Simulation summary

Crystal, Space group, Functional, Remark, Theoretical absorption threshold measured from the band-gap energy [eV], Direct absorption onset at α = 10 μm⁻¹ [eV], Direct contribution to the absorption coefficient at 589 nm [per μm], Theoretical maximum power conversion efficiency of a 0.5 μm thick solar cell from direct absorption [%]
CaCrO3, P-1, r²SCAN+U shifted to the HSE06 gap, -, 0.13, 2.51, 0.20, 18.0
Rb2Pb2Te2Se, C2/m, r²SCAN shifted to the HSE06 gap + spin-orbit coupling, -, 0.17, 1.68, 13, 23.6
TlNdSe2, R-3m, r²SCAN+rVV10 shifted to the HSE06 gap, 4f levels left out, 0.90, 3.32, 0.00, 6.7
cadmium(II) oxide, P63/m, r²SCAN shifted to the HSE06 gap, -, 0.02, 2.12, 9.9, 31.2
PbMgS2, R-3m, r²SCAN shifted to the HSE06 gap + spin-orbit coupling, -, 0.84, 2.73, 1.1, 12.7
AgPtRhO4, Imma, r²SCAN shifted to the HSE06 gap, -, 0.17, 2.52, 0.00, 13.4
hafnium disulphide, R-3m, r²SCAN+rVV10 shifted to the HSE06 gap, -, 1.01, 2.94, 0.00, 4.0
La3VO6, Cmc21, r²SCAN+U shifted to the HSE06 gap, -, 0.23, 6.03, 0.00, 5.9
BaSrAuI, R3m, r²SCAN+rVV10 shifted to the HSE06 gap, -, 0.00, 0.30, 57, 2.3
Rb3IrF7, Cm, r²SCAN shifted to the HSE06 gap, -, 0.04, 5.92, 0.00, 3.5
TlInI2, Amm2, r²SCAN+rVV10 shifted to the HSE06 gap, -, 0.05, 2.61, 1.7, 21.3
Mn2AlO4, Pnma, r²SCAN+U shifted to the HSE06 gap, -, 0.07, 1.90, 15, 23.9